First-principles data

r2SCAN meta-GGA run on ZrSe₂ (zirconium selenide) (No. 186), in the TiSe₂ lattice finished: mean density of states in a window of roughly ±0.2 eV centred on EF = 0.173 states/eV per atom
HISS run on intermetallic SrCaAuAg (No. 216) finished: mean density of states in a window of roughly ±0.2 eV centred on EF = 0.689 states/eV per atom, mean magnitude of the group velocity on the Fermi surface = 6.508 10⁵ m/s, GH = 14.28 GPa, Young's modulus E in the Hill approximation = 37.75 GPa, single-crystal elastic constant C11 = 57.15 GPa, single-crystal elastic constant C12 = 24.48 GPa
r2SCAN meta-GGA run on Pd2AgGa2 (P-3m1) finished: mean density of states in a window of roughly ±0.2 eV centred on EF = 0.335 states/eV per atom
r2SCAN meta-GGA run on intermetallic HfTa₂Mo (No. 123), in the TiTa₂Mo lattice finished: mean density of states in a window of roughly ±0.2 eV centred on EF = 1.154 states/eV per atom, mean magnitude of the group velocity on the Fermi surface = 4.593 10⁵ m/s, Drude ħω_p (rms average over x, y and z) = 6.993 eV, ωp (basal plane) = 7.441 eV, Drude ħω_p (c-axis component) = 5.999 eV, direction-averaged ρλ = 5.673 10⁻¹⁶ Ω m²